Simulation summary

Crystal, Symmetry, Case, Theory, Remark, Result, observed
IGZO (InGaZnO4), "R3m, No. 160", -, r2SCAN-L, -, calculated smallest direct gap 1.436 eV, InGaZnO4 (R-3m): band gap 3.5 eV (single crystal)
rubidium lead trichloride (RbPbCl3), "R-3, No. 148", -, mBEEF, -, calculated smallest direct gap 4.227 eV, -
Au2HgS3SeSi, "Cm, No. 8", on the lattice of Ag2HgSiS3Se, HSE06, -, calculated smallest direct gap 1.210 eV; hole mass (harmonic mean over directions) 0.426 m_e, -
Al4O3Te3, "Cm, No. 8", -, DSH, -, calculated smallest direct gap 3.001 eV, -
Cs3Rb2CuBiSb, R3m, -, evGW@r2SCAN, -, calculated smallest direct gap 2.060 eV, -
C2H8ClNOGe, "P-1, No. 2", at 4.5 GPa, DD-RSH-CAM, -, calculated smallest direct gap 7.665 eV, -
C12H10Cl2HgN2O4, "P-1, No. 2", -, HSE06+D3(BJ), -, calculated smallest direct gap 3.566 eV, -
Hf3O8Sn, "Cmmm, No. 65", -, evGW0@r2SCAN, -, calculated smallest direct gap 3.766 eV, -
CaK2Se4Sn, "P2/m, No. 10", -, HSE06, -, calculated smallest direct gap 0.802 eV, -
Na2NbO4Tl, "I-42m, No. 121", +1% biaxial strain in the (110) plane, r2SCAN, -, calculated smallest direct gap 4.006 eV, -
C7H6N4Se3, "P-1, No. 2", on the lattice of C7H6N4S3, GW (G0W0@PBEsol), -, calculated smallest direct gap 2.933 eV, -
Mg5S2Te4Zn, "P3m1, No. 156", -, HSE06, -, calculated smallest direct gap 2.486 eV, -
silicon (Si), "C2/m, No. 12", -, GW (G0W0@PBE), -, calculated smallest direct gap 1.061 eV, "Si (diamond, Fd-3m): smallest direct gap 3.3 eV (300 K)"
C2H9N4O4As, "Cc, No. 9", -, rVV10, -, calculated smallest direct gap 4.493 eV, -
F8Ga2Pd, "C2/m, No. 12", -, HSE06, "doubtful: a missing or small moment may come from starting with too little spin, or none", calculated smallest direct gap 2.846 eV, -
NbO7Y3, "Cmcm, No. 63", -, PBEsol, -, calculated smallest direct gap 2.984 eV, -
double perovskite strontium aluminum niobate, -, -1.5% biaxial strain in the (001) plane, M06-2X, -, calculated smallest direct gap 7.940 eV, -
C6H4INO, P21, -, r2SCAN, -, calculated smallest direct gap 0.890 eV, -
Cs4K2PSb, "P-6m2, No. 187", +2% uniaxial strain along [0001], r2SCAN, -, calculated smallest direct gap 0.627 eV, -
Ba2Cu2La2S3Se3, "Pm, No. 6", -, B3PW91, -, calculated smallest direct gap 2.144 eV, -
tin(IV) sulfide (SnS2), "Fd-3m, No. 227", +1.2% shear strain between [001] and [110], HSE06, -, calculated smallest direct gap 2.255 eV; energy relative to the unstrained cell 0.387 meV/atom; shear stress 0.450 GPa, "unstrained SnS2 (CdI2 type, P-3m1): smallest direct gap 2.88 eV (single crystal, forbidden direct transitions, optical absorption)"
O8Sn3Ti, "Immm, No. 71", +1% biaxial strain in the (001) plane, PBEsol, -, calculated smallest direct gap 1.681 eV, -
C6H5BrN2, "P-1, No. 2", at 4 GPa, HSE06+D3, -, calculated smallest direct gap 2.883 eV, -
Hg2PbSeTe2, "P3m1, No. 156", -, HSE06, -, calculated smallest direct gap 0.698 eV, -